When a gain peak (mostly the O-H stretch of weakly hydrogen-bonded OH bonded to Si) in the infrared difference spectrum (after less before, reacting groups only, field normal to the surface, 20 cm-1 line width) of the step O-HfCl3* + MeNH2 → O-HfCl2(NHMe)* + HCl (earlier: HfCl4 binds at O-H and loses Cl as HCl) on hydroxylated (101) face of α-cristobalite SiO2 with 4.9 OH nm⁻² present as single silanols (simulation cell of 1.6 nm²) is calculated with r2SCAN+rVV10 (remark: not checked against measurements; the product may have lower forms), the infrared intensity gained (per cell, as that of one line of the same height) is 68 km/mol. When a gain peak (mostly the umbrella of CH3 bonded to Ru and Si) in the infrared difference spectrum (after less before, reacting groups only, field normal to the surface, 20 cm-1 line width) of the step SiHMe3 → SiMe3* + H* on bare Ru(0001) (1.0 nm² cell) is calculated with r2SCAN+rVV10 (remark: not checked against measurements; the product may have lower forms), the infrared intensity gained (per cell, as that of one line of the same height) is 2.6 km/mol. When a gain peak (mostly the antisymmetric N-H stretch of weakly hydrogen-bonded NH2 bonded to Hf and Si) in the infrared difference spectrum (after less before, reacting groups only, field normal to the surface, 20 cm-1 line width) of the step N-H* + HfCl4 → N-HfCl3* + HCl on (0001)-oriented β-Si3N4 with 6.0 NH2 and 6.0 NH surface species per nm² (simulation cell of 1.5 nm²) is calculated with r2SCAN+rVV10 (remark: not checked against measurements; the product may have lower forms), the infrared intensity gained (per cell, as that of one line of the same height) is 13 km/mol. We ran r2SCAN+rVV10 on a gain peak (mostly the umbrella of CH3 bonded to C) in the infrared difference spectrum (after less before, reacting groups only, field normal to the surface, 20 cm-1 line width) of the step N-H* + Hf(NEtMe)4 → N-Hf(NEtMe)3* + HNEtMe on Si(100)-(2×1) surface made up of H–Si–Si–NH2 dimers with all NH2 groups on one side of the row (simulation cell of 1.2 nm²) (remark: not checked against measurements; the product may have lower forms) and found that its infrared intensity gained (per cell, as that of one line of the same height) is 11 km/mol.